Al-substituting Ta at the [001] symmetric tilt Σ5 (310) grain boundary in CsCl-type IrAl, Al substitutional site, 1.3 Å off the boundary plane, 1 solute/0.85 nm² by DFT (r2SCAN) (remark: not checked against measurements) -> segregation energy relative to a substitutional site in bulk IrAl (negative = favorable segregation) -0.67 eV